[RPBE ΔSCF on r²SCAN+rVV10 geometries] Ir(111), with a quarter layer of O in fcc hollows (2×2), Si atom (in C2H6ClSi; bonded to 2 C and Cl, and to O of the surface) of reacted SiMe2Cl2 (split into C2H6ClSi (on Ir and O) and Cl (on Ir)), coverage 0.98 per nm² (remark: its lab check passed, but had no case like this; other products may be lower): core-level Si 2p3/2 binding energy (from the Fermi level, calibrated to one measured line) = 100.66 eV
[HSE06 ΔSCF on r²SCAN+rVV10 geometries] amorphous HfO2 with 6.7 F per nm², Si atom (in Cl3Si; bonded to 3 Cl, and to O of the surface) of reacted SiCl4 (split into Cl3Si (on O) and Cl (on Hf)), coverage 0.84 per nm² (remark: its lab check passed, but had no case like this; one small patch, and a learned potential made the glass; the surface is metastable, as it has a lower form; other products may be lower): core-level Si 2p3/2 binding energy (from the vacuum level of the adsorbate-free surface, calibrated to one measured line) = 109.10 eV
[HSE06 ΔSCF on r²SCAN+rVV10 geometries] α-cristobalite SiO2(101) surface with 2.4 OSi(CH3)3 and 2.4 OH groups per nm², Si atom (bonded to 2 Cl, and to O of the surface) of intact adsorbed SiCl2, surface coverage 0.61 nm⁻² (remark: its lab check passed, but had no case like this; one of several forms of this termination; at best metastable, as a reacted form is lower): core-level Si 2p3/2 binding energy (from the vacuum level of the adsorbate-free surface, calibrated to one measured line) = 107.14 eV, core-level Si 2p3/2 binding-energy shift (relative to the substrate's own line) = -0.73 eV
[r²SCAN ΔSCF on r²SCAN+rVV10 geometries] adsorbate-free Co(0001), Si atom (in Cl3Si; bonded to 3 Cl, and to 3 Co of the surface) of the adsorbed product of the step SiCl4 → SiCl3* + Cl*, surface coverage 1.19 nm⁻² (remark: its lab check passed, but had no case like this; the product may have lower forms): core-level Si 2p3/2 binding energy (from the Fermi level, calibrated to one measured line) = 101.33 eV
[r²SCAN ΔSCF on r²SCAN+rVV10 geometries] clean (100) surface of TiN, Si atom (bonded to 3 H and Cl, and to N of the surface) of intact adsorbed SiH3Cl, surface coverage 0.86 nm⁻² (remark: its lab check passed, but had no case like this; at best metastable, as a reacted form is lower): core-level Si 2p3/2 binding energy (from the Fermi level, calibrated to one measured line) = 102.06 eV
[r²SCAN ΔSCF on r²SCAN+rVV10 geometries] bare α-Al2O3(0001), Si atom (bonded to 3 H, and to O of the surface) of intact adsorbed SiH3Cl, coverage 0.73 per nm² (remark: its lab check passed, but had no case like this; partly dissociated, with a bond stretched by over 18%; at best metastable, as a reacted form is lower; a bond of the surface opens): core-level Si 2p3/2 binding energy (from the vacuum level of the adsorbate-free surface, calibrated to one measured line) = 107.52 eV
[PBEsol ΔSCF on r²SCAN+rVV10 geometries] clean (111) surface of Cu2O, Si atom (in SiH3; bonded to 3 H, and to 3 Cu of the surface) of reacted Si2H6 (split into SiH3 (on Cu and O) and SiH3 (on Cu)), surface coverage 0.81 nm⁻² (remark: its lab check passed, but had no case like this; another termination may be more stable; the surface is metastable, as it has a lower form; includes a rearrangement of the slab; other products may be lower): core-level Si 2p3/2 binding energy (from the vacuum level of the adsorbate-free surface, calibrated to one measured line) = 105.43 eV
[r²SCAN ΔSCF on r²SCAN+rVV10 geometries] bare anatase-phase TiO2 (101) substrate, Si atom (bonded to 4 F, and to O of the surface) of intact adsorbed SiF4, surface coverage 0.86 nm⁻² (remark: its lab check passed, but had no case like this; at best metastable, as a reacted form is lower): core-level Si 2p3/2 binding energy (from the vacuum level of the adsorbate-free surface, calibrated to one measured line) = 109.20 eV